Computed values

Task: estimate the SG4 result for Pd₈Au₃ in C2/m.
Answer: density of states within about 0.4 eV of the Fermi energy 1.482 states/eV per atom

Task: estimate the r²SCAN result for a magnesium-for-calcium substitution (Mg_Ca) in CaYAu₂Ga₄ in Amm2 (site fraction 1/4).
Answer: density of states within about 0.4 eV of the Fermi energy 0.264 states/eV per atom